Simulation summary

When Al2NiMg (Cmcm) (compare: mixture) is calculated with BEEF-vdW against the same mixture, the BEEF-vdW energy relative to the mixture of competing phases is 22 meV atom⁻¹.
We ran BEEF-vdW against the same mixture on Zr4CoP (P4/mcc) (compare: mixture) and found that its BEEF-vdW energy relative to the mixture of competing phases is 65 meV atom⁻¹.
When ZnLi4PF3 (Cmcm) (compare: mixture) is calculated with BEEF-vdW against the same mixture (remark: relaxed again to a b axis 13% longer than its try's), the BEEF-vdW energy relative to the mixture of competing phases is 74 meV atom⁻¹.
We ran BEEF-vdW against the same mixture on Ti2B2C (R-3m) (compare: mixture) and found that its BEEF-vdW energy relative to the mixture of competing phases is 6 meV atom⁻¹.
We ran BEEF-vdW against the same mixture relaxed again on Nb9Ca3Ba5O27 (R3) (compare: mixture) and found that its BEEF-vdW energy relative to the mixture of competing phases is 47 meV atom⁻¹.
We ran BEEF-vdW against the same mixture on AuLaSb2 (P4/nmm) (compare: mixture) and found that its BEEF-vdW energy relative to the mixture of competing phases is 13 meV atom⁻¹.
We ran BEEF-vdW against the same mixture on full-Heusler SnPt2Sc (compare: mixture) and found that its BEEF-vdW energy relative to the mixture of competing phases is 24 meV atom⁻¹.
When Bi3TeBr7 (P3m1) (compare: mixture) is calculated with BEEF-vdW against the same mixture (remark: relaxed again to a c axis 9% longer than its try's), the BEEF-vdW energy relative to the mixture of competing phases is 12 meV atom⁻¹.
We ran BEEF-vdW against the same mixture on MoTiB4 (Immm) (compare: mixture) and found that its BEEF-vdW energy relative to the mixture of competing phases is 30 meV atom⁻¹.